Calculated properties

gaseous Al(OAc)3, name: tris(acetato)aluminium
functional: binary-encounter-Bethe (BEB) theory on G0W0 levels//ωB97X-D3(BJ)
remark: not checked against measurements
total ionisation cross section σ_ion for 100 eV electrons: 25.1 Å²
total ionisation cross section σ_ion for 200 eV electrons: 21.1 Å²
total ionisation cross section σ_ion for 500 eV electrons: 12.9 Å²
total ionisation cross section σ_ion for 1000 eV electrons: 7.96 Å²

gaseous Al(CH2SiMe3)Cl2, name: dichloro(trimethylsilylmethyl)aluminium
functional: binary-encounter-Bethe (BEB) theory on G0W0 levels//ωB97X-D3(BJ)
remark: not checked against measurements
total ionisation cross section σ_ion for 100 eV electrons: 24.1 Å²
total ionisation cross section σ_ion for 200 eV electrons: 18.5 Å²
total ionisation cross section σ_ion for 500 eV electrons: 10.5 Å²
total ionisation cross section σ_ion for 1000 eV electrons: 6.29 Å²